At the HSE level, FrCsPb2F6 [Fm-3m, no. 225] shows a calculated E_gap of 3.95 eV.